Computed values

amorphous InGaZnO4 (cooled at 3 K/ps), O atom (bonded to 2 Ga and 1 Zn; 2.18 Å from the defect) at interstitial H (charge +1; as a hydroxyl; nearest metals Zn at 2.4 Å, In at 2.7 Å, Zn at 2.9 Å, Ga at 3.0 Å and Zn at 3.0 Å) by DFT-r2SCAN (remark: such values missed their lab check; a learned potential made the glass; includes a lasting rearrangement of the glass) -> ¹⁷O quadrupole coupling constant (C_Q) -4.62 MHz, electric field gradient asymmetry parameter 0.86